Relaxed structures from a DFT study of Si on C's site at the Si core of the basal 90° Shockley partial in SiC (P63mc)

They can include metastable forms and reference structures, such as a clean host or a free molecule. Learned potentials proposed many of the starting structures, and made any amorphous part.

The defect in the dipole's cell (C447Si449, charge -1, net moment 1 μB), relaxed in r2SCAN:
896
Lattice="19.5527 -20.1928 -1.5565 17.7566 20.1928 1.5522 0 0 12.3107" pbc="T T T"
Si 8.974 -2.386 -0.185
C 8.89 -5.505 -0.064
C 17.589 -17.961 -0.013
Si 19.378 -17.338 -0.007
C 19.461 -15.445 -0.011
Si 15.945 -14.792 -0.01
Si 21.248 -14.824 -0.012
C 15.974 -12.901 -0.011
C 21.288 -12.92 -0.012
Si 14.208 -12.275 -0.012
Si 19.516 -12.288 -0.011
Si 24.854 -12.314 -0.018
C 14.204 -10.401 -0.013
C 19.52 -10.394 -0.011
C 24.862 -10.404 -0.012
Si 12.429 -9.791 -0.014
Si 17.742 -9.766 -0.011
Si 23.08 -9.758 -0.012
Si 28.431 -9.771 -0.014
C 12.41 -7.916 -0.019
C 17.716 -7.872 -0.01
C 23.067 -7.847 -0.009
C 28.44 -7.846 -0.008
Si 8.883 -7.353 -0.036
Si 14.169 -7.283 -0.012
Si 19.484 -7.241 -0.009
Si 24.848 -7.205 -0.009
Si 30.244 -7.241 -0.003
C 14.127 -5.406 -0.009
C 19.428 -5.351 -0.007
C 24.812 -5.292 -0.003
C 30.278 -5.344 0.003
Si 10.644 -4.887 -0.02
Si 5.411 -4.811 -0.022
Si 15.87 -4.748 -0.006
Si 21.191 -4.706 -0.008
Si 32.092 -4.698 -0.006
Si 26.598 -4.624 0.026
C 10.653 -3.056 -0.01
C 5.496 -2.926 -0.02
C 15.768 -2.857 0.001
C 21.07 -2.81 -0.008
C 32.243 -2.79 0.017
Si 13.985 -2.254 0.003
Si 3.796 -2.235 0.01
Si 19.254 -2.197 -0.004
Si 24.584 -2.114 0.036
C 13.78 -0.367 0.027
C 19.044 -0.311 -0.001
C 36.025 -0.302 -0.005
C 26.47 -2.683 0.123
C 4.06 -0.345 0.07
Si 5.935 0.246 0.123
Si 11.987 0.229 0.071
Si 30.523 -2.039 0.155
Si 27.148 0.55 0.373
Si 9.403 0.205 1.201
C 8.074 -3.028 1.362
Si 25.062 0.539 1.409
C 8.966 2.095 1.413
C 20.239 -17.978 1.533
C 22.124 -15.465 1.529
C 16.81 -15.429 1.527
Si 23.923 -14.851 1.523
Si 18.589 -14.809 1.527
C 13.327 -12.879 1.528
C 18.627 -12.911 1.527
C 23.957 -12.939 1.523
Si 16.86 -12.281 1.527
Si 22.181 -12.296 1.526
C 11.549 -10.409 1.526
C 16.86 -10.397 1.527
C 22.189 -10.393 1.528
C 27.538 -10.413 1.524
Si 9.772 -9.807 1.523
Si 15.084 -9.777 1.527
Si 20.407 -9.762 1.528
Si 25.759 -9.756 1.525
C 9.764 -7.943 1.511
C 15.06 -7.893 1.525
C 20.385 -7.862 1.53
C 25.759 -7.831 1.528
Si 11.528 -7.325 1.525
Si 16.821 -7.257 1.529
Si 22.16 -7.227 1.53
Si 27.548 -7.188 1.531
C 6.259 -5.457 1.515
C 11.507 -5.464 1.529
C 16.767 -5.371 1.532
C 22.107 -5.332 1.533
C 27.556 -5.26 1.542
Si 8.031 -4.877 1.457
Si 13.239 -4.787 1.529
Si 18.52 -4.726 1.532
Si 23.878 -4.676 1.536
Si 29.394 -4.661 1.537
C 2.898 -2.871 1.541
C 13.165 -2.897 1.541
C 18.403 -2.833 1.536
Si 6.376 -2.357 1.525
Si 11.394 -2.31 1.526
Si 16.603 -2.216 1.542
Si 21.913 -2.174 1.542
Si 33.171 -2.173 1.548
C 21.673 -0.29 1.536
C 33.392 -0.279 1.51
Si 19.879 0.33 1.543
Si 35.182 0.342 1.528
Si 29.943 0.424 1.537
C 14.377 2.177 1.55
C 19.715 2.223 1.543
Si 5.182 2.797 1.542
Si 10.749 2.756 1.516
Si 16.148 2.821 1.546
Si 21.459 2.868 1.542
Si 31.864 2.903 1.543
C 5.251 4.698 1.536
C 10.687 4.658 1.53
C 16.065 4.711 1.542
C 21.391 4.753 1.546
C 31.925 4.787 1.544
Si 7.056 5.306 1.509
Si 12.467 5.313 1.539
Si 17.835 5.355 1.543
Si 28.426 5.458 1.546
C 7.08 7.227 1.527
C 12.445 7.223 1.54
C 17.798 7.25 1.543
C 23.116 7.286 1.548
C 28.426 7.324 1.542
Si 10.655 7.848 1.538
Si 16.013 7.868 1.543
Si 21.34 7.889 1.545
Si 26.651 7.915 1.548
C 10.659 9.764 1.543
C 16.008 9.763 1.543
C 21.329 9.766 1.542
C 26.643 9.777 1.538
Si 14.23 10.398 1.543
Si 19.558 10.397 1.543
Si 24.868 10.383 1.54
C 14.254 12.305 1.546
C 19.574 12.286 1.544
C 24.866 12.25 1.534
Si 16.043 12.929 1.546
Si 21.349 12.899 1.541
C 16.102 14.823 1.548
C 21.393 14.78 1.542
Si 17.899 15.45 1.549
C 23.737 -2.781 1.553
C 29.472 -2.762 1.595
Si 27.663 -2.085 1.604
C 11.153 -0.422 1.591
C 1.353 -0.316 1.55
C 16.384 -0.331 1.559
Si 3.158 0.306 1.568
Si 14.564 0.284 1.583
C 3.358 2.195 1.55
C 30.083 2.308 1.564
C 24.901 2.393 1.551
Si 26.657 2.995 1.603
C 26.662 4.85 1.574
Si 23.143 5.408 1.553
C 18.019 17.345 1.555
Si 16.275 17.997 1.553
C 28.165 -0.232 1.717
C 6.748 -0.522 1.758
C 8.279 -0.528 2.472
Si 8.809 -2.357 2.905
Si 8.882 -7.34 3.045
C 8.879 -5.48 3.019
Si 10.617 -4.832 3.049
Si 24.672 -2.117 3.046
C 24.398 -0.234 3.004
C 30.83 -0.245 3.02
Si 7.941 2.72 2.972
C 7.955 4.641 3.026
C 17.581 -17.962 3.065
Si 19.372 -17.34 3.067
C 19.457 -15.446 3.067
Si 15.953 -14.782 3.066
Si 21.245 -14.822 3.067
C 15.979 -12.895 3.067
C 21.286 -12.919 3.065
Si 14.211 -12.276 3.068
Si 19.514 -12.288 3.066
Si 24.857 -12.312 3.058
C 14.206 -10.403 3.066
C 19.519 -10.394 3.067
C 24.866 -10.398 3.064
Si 12.432 -9.795 3.064
Si 17.741 -9.767 3.067
Si 23.083 -9.756 3.066
Si 28.432 -9.762 3.063
C 12.416 -7.927 3.059
C 17.715 -7.874 3.068
C 23.073 -7.843 3.068
C 28.442 -7.831 3.072
Si 14.171 -7.284 3.063
Si 19.484 -7.242 3.069
Si 24.856 -7.197 3.068
Si 30.239 -7.213 3.077
C 14.129 -5.407 3.064
C 19.427 -5.352 3.072
C 24.828 -5.285 3.069
C 30.271 -5.298 3.086
Si 5.413 -4.817 3.064
Si 15.869 -4.747 3.07
Si 21.19 -4.708 3.072
Si 32.096 -4.7 3.075
Si 26.621 -4.615 3.074
C 5.503 -2.941 3.072
C 10.575 -2.937 3.056
C 15.764 -2.854 3.078
C 21.061 -2.816 3.077
C 32.199 -2.802 3.082
C 26.569 -2.682 3.078
Si 3.793 -2.246 3.079
Si 13.975 -2.248 3.085
Si 19.25 -2.199 3.077
Si 30.42 -2.111 3.1
C 13.694 -0.366 3.14
C 3.979 -0.35 3.109
C 19.033 -0.314 3.075
C 36.019 -0.301 3.078
Si 5.768 0.243 3.144
Si 0.517 0.326 3.095
Si 17.237 0.311 3.087
Si 22.543 0.362 3.052
Si 32.577 0.365 3.053
C 6.07 2.132 3.067
C 11.659 2.119 3.086
C 17.064 2.205 3.083
C 22.347 2.249 3.082
C 32.715 2.26 3.076
C 27.523 2.379 3.147
Si 2.491 2.83 3.092
Si 13.448 2.781 3.089
Si 18.818 2.844 3.08
Si 24.065 2.933 3.102
Si 34.493 2.875 3.077
Si 29.274 3.008 3.094
C 13.375 4.679 3.08
C 18.737 4.731 3.081
C 24.027 4.804 3.102
C 29.299 4.859 3.084
Si 9.757 5.276 3.065
Si 15.155 5.333 3.082
Si 20.497 5.375 3.083
Si 25.781 5.445 3.108
Si 31.073 5.44 3.082
C 9.759 7.204 3.075
C 15.123 7.236 3.082
C 20.462 7.264 3.083
C 25.769 7.312 3.091
Si 7.978 7.859 3.07
Si 13.334 7.855 3.081
Si 18.682 7.878 3.082
Si 23.993 7.905 3.086
Si 29.311 7.919 3.082
C 13.336 9.76 3.083
C 18.673 9.765 3.082
C 23.983 9.771 3.08
Si 11.556 10.406 3.086
Si 16.899 10.398 3.082
Si 22.212 10.391 3.081
C 11.577 12.32 3.094
C 16.922 12.296 3.083
C 22.218 12.27 3.079
Si 13.371 12.944 3.087
Si 18.702 12.918 3.083
Si 23.991 12.869 3.073
C 13.422 14.843 3.089
C 18.759 14.807 3.086
Si 20.544 15.429 3.084
Si 15.234 15.464 3.09
C 15.367 17.361 3.1
Si 18.923 17.982 3.094
Si 11.817 0.219 3.187
Si 27.879 0.566 3.437
Si 8.339 0.214 4.294
C 8.06 -3.007 4.496
Si 29.974 0.548 4.469
C 8.796 2.081 4.502
C 20.238 -17.975 4.605
Si 22.043 -17.356 4.61
C 22.123 -15.462 4.603
C 16.808 -15.432 4.605
Si 23.921 -14.851 4.596
Si 18.589 -14.808 4.607
C 13.324 -12.887 4.607
C 18.627 -12.91 4.606
C 23.957 -12.937 4.597
Si 16.86 -12.28 4.606
Si 22.181 -12.295 4.602
C 11.549 -10.41 4.603
C 16.859 -10.396 4.606
C 22.19 -10.393 4.604
C 27.538 -10.41 4.599
Si 9.773 -9.809 4.598
Si 15.084 -9.775 4.605
Si 20.408 -9.76 4.605
Si 25.76 -9.752 4.603
C 9.765 -7.945 4.584
C 15.059 -7.891 4.604
C 20.389 -7.859 4.607
C 25.76 -7.827 4.607
Si 11.527 -7.323 4.589
Si 16.82 -7.257 4.606
Si 22.167 -7.222 4.607
Si 27.545 -7.177 4.612
C 6.259 -5.463 4.597
C 11.505 -5.459 4.582
C 16.765 -5.371 4.609
C 22.12 -5.323 4.608
C 27.536 -5.242 4.624
Si 8.022 -4.867 4.556
Si 13.245 -4.799 4.603
Si 18.518 -4.726 4.61
Si 23.899 -4.667 4.607
Si 29.345 -4.608 4.608
C 2.905 -2.867 4.62
C 13.179 -2.919 4.613
C 18.398 -2.834 4.613
C 23.8 -2.764 4.6
C 29.342 -2.632 4.604
Si 11.413 -2.364 4.626
Si 6.38 -2.297 4.608
Si 16.602 -2.217 4.617
Si 21.938 -2.172 4.604
Si 33.146 -2.173 4.608
C 1.374 -0.317 4.641
C 16.396 -0.331 4.624
C 21.682 -0.292 4.581
C 33.375 -0.281 4.606
Si 14.588 0.286 4.64
Si 19.882 0.328 4.603
Si 35.173 0.341 4.618
Si 25.114 0.39 4.601
C 3.373 2.19 4.634
C 14.393 2.18 4.623
C 19.713 2.221 4.617
C 24.953 2.288 4.633
C 30.14 2.398 4.619
Si 10.679 2.683 4.598
Si 5.204 2.784 4.629
Si 16.155 2.824 4.621
Si 21.456 2.867 4.618
Si 31.894 2.94 4.618
C 10.654 4.618 4.61
C 5.259 4.688 4.615
C 16.069 4.713 4.62
C 21.39 4.753 4.621
C 26.661 4.835 4.649
C 31.942 4.812 4.618
Si 7.064 5.293 4.587
Si 12.45 5.293 4.616
Si 17.837 5.357 4.62
Si 23.138 5.418 4.628
Si 28.425 5.453 4.631
C 7.082 7.221 4.605
C 12.436 7.212 4.618
C 17.799 7.251 4.621
C 23.113 7.292 4.625
C 28.425 7.32 4.623
Si 10.652 7.849 4.615
Si 16.014 7.868 4.62
Si 21.339 7.891 4.622
Si 26.651 7.915 4.627
C 10.657 9.765 4.62
C 16.009 9.763 4.621
C 21.328 9.767 4.62
C 26.643 9.775 4.616
Si 14.232 10.4 4.621
Si 19.558 10.396 4.621
Si 24.869 10.386 4.617
C 14.257 12.306 4.624
C 19.574 12.285 4.621
C 24.867 12.255 4.611
Si 16.045 12.928 4.624
Si 21.348 12.898 4.619
C 16.106 14.821 4.627
C 21.393 14.778 4.62
Si 17.901 15.451 4.627
C 18.024 17.348 4.635
Si 16.279 17.997 4.635
Si 27.379 -2.062 4.673
C 6.596 -0.402 4.687
Si 3.187 0.301 4.665
Si 26.666 2.973 4.675
C 11.023 -0.535 4.835
C 26.893 -0.229 4.797
C 9.482 -0.555 5.513
Si 8.974 -2.386 5.97
C 17.589 -17.96 6.139
Si 19.378 -17.338 6.146
C 19.461 -15.445 6.144
Si 15.945 -14.792 6.144
Si 21.247 -14.824 6.142
C 15.974 -12.901 6.144
C 21.288 -12.919 6.142
Si 14.208 -12.275 6.144
Si 19.516 -12.287 6.143
Si 24.855 -12.31 6.135
C 14.204 -10.401 6.143
C 19.52 -10.394 6.143
C 24.865 -10.397 6.14
Si 12.429 -9.791 6.141
Si 17.742 -9.766 6.144
Si 23.083 -9.755 6.143
Si 28.432 -9.763 6.139
C 12.409 -7.917 6.136
C 17.716 -7.872 6.144
C 23.073 -7.843 6.146
C 28.443 -7.832 6.146
Si 8.883 -7.353 6.12
Si 14.168 -7.283 6.143
Si 19.485 -7.241 6.145
Si 24.856 -7.196 6.147
Si 30.239 -7.213 6.135
C 8.89 -5.505 6.092
C 14.126 -5.406 6.146
C 19.428 -5.351 6.147
C 30.269 -5.298 6.13
Si 10.643 -4.887 6.136
Si 5.412 -4.811 6.134
Si 15.869 -4.748 6.149
Si 21.192 -4.706 6.145
Si 32.09 -4.691 6.141
C 10.653 -3.056 6.146
C 5.497 -2.926 6.136
C 21.068 -2.811 6.14
C 32.18 -2.782 6.134
Si 19.252 -2.198 6.148
Si 30.381 -2.106 6.097
C 24.227 -0.257 6.104
C 36.03 -0.303 6.145
C 30.649 -0.21 6.071
Si 22.481 0.353 6.129
Si 32.511 0.376 6.122
C 11.685 2.12 6.141
Si 7.951 2.721 6.09
C 7.958 4.644 6.125
Si 9.758 5.28 6.144
Si 7.979 7.862 6.146
C 24.826 -5.283 6.153
Si 26.618 -4.614 6.187
C 15.767 -2.857 6.157
C 26.561 -2.681 6.246
Si 13.984 -2.254 6.158
Si 3.798 -2.236 6.166
Si 24.633 -2.113 6.167
C 13.779 -0.367 6.183
C 4.061 -0.345 6.226
C 19.043 -0.312 6.151
Si 11.986 0.229 6.226
Si 0.512 0.327 6.164
Si 17.232 0.311 6.165
C 6.102 2.14 6.183
C 17.061 2.204 6.162
C 22.34 2.248 6.152
C 32.703 2.26 6.153
C 27.513 2.355 6.228
Si 13.46 2.793 6.153
Si 18.818 2.841 6.158
Si 24.062 2.935 6.156
Si 34.487 2.869 6.156
Si 29.268 2.959 6.171
C 13.38 4.686 6.155
C 18.737 4.729 6.159
C 24.025 4.805 6.159
C 29.291 4.829 6.166
Si 15.157 5.337 6.156
Si 20.497 5.374 6.16
Si 25.782 5.442 6.182
Si 31.065 5.427 6.159
C 9.759 7.207 6.152
C 15.124 7.238 6.158
C 20.462 7.263 6.16
C 25.769 7.31 6.168
Si 13.334 7.856 6.156
Si 18.682 7.878 6.16
Si 23.994 7.904 6.163
Si 29.311 7.92 6.16
C 13.335 9.76 6.158
C 18.674 9.764 6.16
C 23.984 9.771 6.157
Si 11.556 10.408 6.158
Si 16.9 10.397 6.16
Si 22.212 10.391 6.158
C 11.579 12.324 6.162
C 16.924 12.294 6.161
C 22.218 12.27 6.157
Si 13.374 12.944 6.163
Si 18.704 12.918 6.161
Si 23.992 12.866 6.152
C 13.427 14.843 6.167
C 18.762 14.806 6.163
Si 20.546 15.43 6.162
Si 15.235 15.465 6.165
C 15.353 17.363 6.169
Si 18.931 17.982 6.174
Si 5.936 0.246 6.278
Si 27.17 0.536 6.532
Si 9.403 0.205 7.356
C 8.075 -3.028 7.518
Si 8.031 -4.877 7.612
C 29.472 -2.762 7.626
C 33.391 -0.278 7.646
Si 25.069 0.536 7.563
C 8.966 2.095 7.568
C 20.239 -17.978 7.687
C 22.124 -15.465 7.684
C 16.814 -15.423 7.682
Si 23.923 -14.851 7.676
Si 18.591 -14.807 7.682
C 13.327 -12.881 7.683
C 18.628 -12.909 7.682
C 23.957 -12.939 7.675
Si 16.86 -12.281 7.682
Si 22.181 -12.295 7.68
C 11.549 -10.41 7.681
C 16.86 -10.397 7.682
C 22.189 -10.393 7.681
C 27.538 -10.414 7.676
Si 9.773 -9.808 7.679
Si 15.084 -9.777 7.682
Si 20.407 -9.762 7.682
Si 25.759 -9.756 7.68
C 9.764 -7.943 7.666
C 15.06 -7.893 7.681
C 20.386 -7.861 7.684
C 25.759 -7.832 7.685
Si 11.528 -7.325 7.681
Si 16.821 -7.257 7.684
Si 22.161 -7.227 7.684
Si 27.549 -7.188 7.692
C 6.259 -5.457 7.67
C 11.507 -5.465 7.684
C 16.767 -5.371 7.687
C 22.108 -5.332 7.685
C 27.556 -5.26 7.706
Si 13.239 -4.787 7.685
Si 18.52 -4.726 7.686
Si 23.879 -4.676 7.686
Si 29.396 -4.661 7.682
C 2.898 -2.871 7.696
C 13.165 -2.897 7.697
C 18.403 -2.833 7.689
C 23.739 -2.782 7.676
Si 6.376 -2.357 7.681
Si 11.394 -2.311 7.681
Si 16.603 -2.216 7.696
Si 21.914 -2.174 7.681
Si 33.172 -2.172 7.661
C 11.153 -0.422 7.747
C 1.354 -0.316 7.705
C 16.384 -0.331 7.713
C 21.673 -0.291 7.681
Si 3.158 0.306 7.723
Si 14.564 0.284 7.738
Si 19.879 0.33 7.693
Si 35.183 0.342 7.672
Si 29.936 0.429 7.662
C 3.358 2.195 7.705
C 14.377 2.177 7.705
C 19.716 2.222 7.696
C 30.083 2.312 7.704
C 24.906 2.389 7.709
Si 5.183 2.797 7.697
Si 10.749 2.756 7.671
Si 16.148 2.821 7.7
Si 21.46 2.868 7.693
Si 31.863 2.904 7.694
C 5.252 4.698 7.69
C 10.687 4.658 7.685
C 16.065 4.711 7.697
C 21.391 4.752 7.699
C 26.664 4.845 7.731
C 31.925 4.788 7.697
Si 7.056 5.307 7.664
Si 12.467 5.313 7.694
Si 17.835 5.355 7.698
Si 23.143 5.408 7.704
Si 28.426 5.457 7.704
C 7.08 7.229 7.681
C 12.444 7.223 7.696
C 17.798 7.25 7.698
C 23.116 7.286 7.701
C 28.426 7.323 7.699
Si 10.654 7.849 7.692
Si 16.013 7.868 7.698
Si 21.34 7.889 7.699
Si 26.651 7.915 7.704
C 10.657 9.765 7.694
C 16.009 9.762 7.699
C 21.329 9.766 7.697
C 26.644 9.777 7.693
Si 14.231 10.398 7.698
Si 19.559 10.396 7.698
Si 24.868 10.383 7.695
C 14.258 12.303 7.7
C 19.575 12.286 7.7
C 24.866 12.25 7.69
Si 16.045 12.927 7.7
Si 21.349 12.899 7.697
C 16.106 14.819 7.702
C 21.394 14.78 7.698
Si 17.901 15.449 7.703
C 18.025 17.344 7.706
Si 16.282 17.996 7.701
Si 27.663 -2.089 7.765
Si 26.663 2.988 7.762
C 6.748 -0.522 7.914
C 28.167 -0.237 7.898
C 8.279 -0.527 8.628
Si 30.559 -2.032 9.039
Si 8.809 -2.357 9.061
C 30.871 -0.18 9.123
Si 7.941 2.72 9.127
C 17.585 -17.959 9.22
Si 19.374 -17.338 9.222
C 19.459 -15.444 9.222
Si 15.954 -14.782 9.222
Si 21.246 -14.822 9.222
C 15.98 -12.895 9.222
C 21.287 -12.918 9.219
Si 14.211 -12.278 9.223
Si 19.515 -12.287 9.221
Si 24.856 -12.316 9.212
C 14.206 -10.404 9.222
C 19.52 -10.394 9.222
C 24.863 -10.405 9.216
Si 12.432 -9.795 9.219
Si 17.741 -9.767 9.222
Si 23.081 -9.759 9.22
Si 28.431 -9.771 9.217
C 12.416 -7.927 9.214
C 17.715 -7.874 9.223
C 23.067 -7.848 9.222
C 28.44 -7.846 9.227
Si 8.883 -7.34 9.2
Si 14.171 -7.284 9.218
Si 19.484 -7.242 9.223
Si 24.848 -7.206 9.224
Si 30.245 -7.243 9.214
C 8.879 -5.48 9.175
C 14.13 -5.407 9.219
C 19.426 -5.352 9.226
C 24.814 -5.295 9.224
C 30.282 -5.348 9.211
Si 5.412 -4.817 9.22
Si 10.617 -4.832 9.204
Si 15.87 -4.747 9.226
Si 21.189 -4.708 9.225
Si 32.097 -4.704 9.222
Si 26.601 -4.627 9.235
C 5.501 -2.941 9.227
C 10.575 -2.937 9.211
C 15.765 -2.853 9.233
C 21.065 -2.815 9.224
C 32.258 -2.804 9.199
C 26.482 -2.685 9.204
Si 3.792 -2.246 9.235
Si 13.976 -2.248 9.241
Si 19.251 -2.198 9.229
Si 24.625 -2.118 9.179
C 19.034 -0.314 9.227
C 36.014 -0.299 9.228
C 24.371 -0.229 9.154
Si 0.515 0.326 9.248
Si 17.238 0.311 9.241
Si 22.529 0.364 9.2
Si 32.604 0.394 9.191
C 6.07 2.132 9.222
C 11.659 2.119 9.241
C 17.063 2.205 9.237
C 22.341 2.252 9.235
C 32.728 2.277 9.227
Si 2.491 2.83 9.246
Si 13.449 2.781 9.245
Si 18.818 2.844 9.234
Si 34.501 2.883 9.231
C 7.955 4.641 9.181
C 13.376 4.679 9.235
C 18.737 4.731 9.236
C 29.301 4.85 9.24
Si 9.757 5.276 9.22
Si 15.155 5.333 9.237
Si 20.497 5.375 9.237
Si 31.073 5.437 9.238
C 9.759 7.204 9.23
C 15.123 7.236 9.237
C 20.462 7.264 9.238
C 25.768 7.312 9.246
Si 7.978 7.859 9.223
Si 13.334 7.855 9.237
Si 18.682 7.878 9.237
Si 23.993 7.905 9.241
Si 29.311 7.918 9.238
C 13.336 9.759 9.237
C 18.673 9.765 9.237
C 23.983 9.771 9.235
Si 11.557 10.405 9.231
Si 16.9 10.398 9.238
Si 22.212 10.391 9.236
C 11.578 12.319 9.228
C 16.922 12.296 9.239
C 22.218 12.27 9.235
Si 13.371 12.944 9.235
Si 18.702 12.918 9.239
Si 23.991 12.869 9.229
C 13.422 14.845 9.235
C 18.76 14.807 9.242
Si 20.544 15.428 9.239
Si 15.234 15.464 9.238
C 15.367 17.361 9.231
Si 18.923 17.982 9.248
C 13.695 -0.366 9.295
C 3.978 -0.35 9.265
Si 5.768 0.243 9.3
Si 11.817 0.219 9.342
C 27.529 2.368 9.308
Si 24.057 2.942 9.252
Si 29.279 2.995 9.25
C 24.023 4.81 9.253
Si 25.78 5.445 9.262
Si 27.877 0.549 9.613
Si 8.339 0.215 10.449
Si 29.996 0.509 10.634
C 9.765 -7.945 10.739
Si 11.527 -7.323 10.744
C 11.506 -5.459 10.737
Si 8.022 -4.868 10.711
C 8.06 -3.007 10.651
Si 29.263 -2.551 10.748
C 21.674 -0.289 10.736
C 8.796 2.081 10.658
Si 7.063 5.292 10.742
C 20.237 -17.975 10.762
Si 22.043 -17.356 10.766
C 22.123 -15.462 10.758
C 16.813 -15.427 10.761
Si 23.921 -14.852 10.752
Si 18.592 -14.806 10.762
C 13.324 -12.889 10.762
C 18.628 -12.909 10.761
C 23.957 -12.939 10.752
Si 16.86 -12.28 10.762
Si 22.181 -12.297 10.758
C 11.55 -10.41 10.758
C 16.859 -10.396 10.762
C 22.189 -10.395 10.76
C 27.536 -10.416 10.754
Si 9.773 -9.809 10.754
Si 15.084 -9.775 10.76
Si 20.407 -9.762 10.761
Si 25.751 -9.767 10.758
C 15.059 -7.89 10.759
C 20.386 -7.86 10.762
C 25.74 -7.855 10.763
Si 16.82 -7.256 10.761
Si 22.162 -7.225 10.762
Si 27.519 -7.218 10.767
C 6.259 -5.463 10.752
C 16.766 -5.371 10.764
C 22.112 -5.326 10.764
C 27.491 -5.313 10.78
Si 13.246 -4.798 10.758
Si 29.33 -4.807 10.76
Si 18.519 -4.726 10.765
Si 23.888 -4.671 10.763
C 2.9 -2.866 10.776
C 13.18 -2.919 10.768
C 18.402 -2.833 10.768
C 23.782 -2.764 10.756
Si 11.414 -2.364 10.781
Si 6.379 -2.297 10.763
Si 16.604 -2.217 10.772
Si 21.928 -2.17 10.759
Si 33.152 -2.162 10.763
Si 27.095 -1.974 10.835
C 6.595 -0.402 10.842
C 1.369 -0.316 10.796
C 16.398 -0.331 10.779
C 33.376 -0.268 10.759
Si 3.184 0.301 10.821
Si 14.589 0.286 10.795
Si 19.877 0.329 10.758
Si 35.176 0.344 10.772
Si 25.053 0.429 10.753
C 3.372 2.19 10.789
C 14.393 2.18 10.778
C 19.71 2.222 10.772
C 24.931 2.313 10.786
C 30.145 2.375 10.775
Si 10.679 2.683 10.753
Si 5.203 2.784 10.784
Si 16.156 2.824 10.776
Si 21.452 2.869 10.772
Si 31.898 2.937 10.774
Si 26.661 2.972 10.828
C 10.654 4.617 10.765
C 5.258 4.688 10.77
C 16.07 4.713 10.775
C 21.388 4.754 10.776
C 26.659 4.834 10.803
C 31.942 4.81 10.774
Si 12.45 5.293 10.772
Si 17.837 5.356 10.775
Si 23.136 5.421 10.782
Si 28.425 5.447 10.787
C 7.082 7.219 10.759
C 12.437 7.211 10.773
C 17.799 7.251 10.776
C 23.112 7.294 10.779
C 28.425 7.316 10.778
Si 10.653 7.849 10.769
Si 16.014 7.869 10.775
Si 21.338 7.892 10.777
Si 26.651 7.914 10.781
C 10.659 9.764 10.772
C 16.008 9.763 10.776
C 21.327 9.768 10.775
C 26.643 9.775 10.771
Si 14.231 10.401 10.775
Si 19.557 10.397 10.776
Si 24.869 10.385 10.772
C 14.254 12.308 10.777
C 19.573 12.286 10.777
C 24.867 12.255 10.767
Si 16.043 12.93 10.778
Si 21.348 12.898 10.775
C 16.102 14.824 10.78
C 21.392 14.778 10.776
Si 17.899 15.452 10.781
C 18.018 17.349 10.787
Si 16.271 17.999 10.782
C 26.796 -0.158 10.946
C 11.023 -0.535 10.991
C 9.482 -0.555 11.668
Si 7.951 2.721 12.245
C 24.203 -0.252 12.267
C 30.716 -0.16 12.278
Si 0.509 0.327 12.322
Si 17.232 0.311 12.322
Si 22.465 0.356 12.291
Si 32.54 0.399 12.294
C 6.101 2.141 12.338
C 11.686 2.12 12.297
C 17.061 2.204 12.318
C 22.332 2.252 12.309
C 32.716 2.275 12.313
Si 13.461 2.793 12.308
Si 18.817 2.842 12.315
Si 24.051 2.946 12.313
Si 29.27 2.946 12.328
Si 34.494 2.876 12.313
C 7.958 4.644 12.281
C 13.381 4.686 12.311
C 18.737 4.73 12.315
C 24.021 4.812 12.317
C 29.293 4.82 12.322
Si 9.758 5.28 12.3
Si 15.158 5.336 12.312
Si 20.497 5.374 12.316
Si 25.78 5.444 12.336
Si 31.065 5.423 12.314
C 9.76 7.207 12.307
C 15.125 7.237 12.313
C 20.462 7.263 12.316
C 25.768 7.311 12.322
Si 7.978 7.858 12.302
Si 13.335 7.855 12.311
Si 18.682 7.878 12.315
Si 23.993 7.904 12.318
Si 29.312 7.919 12.314
C 13.336 9.758 12.313
C 18.672 9.765 12.315
C 23.983 9.771 12.312
Si 11.557 10.402 12.313
Si 16.899 10.398 12.315
Si 22.211 10.391 12.314
C 11.578 12.316 12.317
C 16.921 12.296 12.317
C 22.218 12.27 12.313
Si 13.37 12.945 12.318
Si 18.702 12.919 12.316
Si 23.992 12.866 12.308
C 13.423 14.849 12.321
C 18.759 14.808 12.318
Si 20.544 15.431 12.318
Si 15.232 15.469 12.32
C 15.354 17.367 12.324
Si 18.924 17.983 12.33
C 27.508 2.36 12.382
